Computed values

We ran PET-OMAD-S (machine-learned potential) on Ga₂Al₃P₃As₂ (Imm2) and found that its lowest q = 0 optical phonon frequency ν_opt (minus sign if imaginary) is 74.37 cm^-1, its mean κ_lat (T = 300 K) is 27.07 W/m·K and its average κL at 300 K (isotopically pure) is 27.38 W/m·K.